First-principles data

Compound & Symmetry & Method & net magnetic moment μ [Bohr magnetons per atom] \\
\hline
TiOCl & Pmmn, No. 59 & r2SCAN+U+rVV10 & 0.00 \\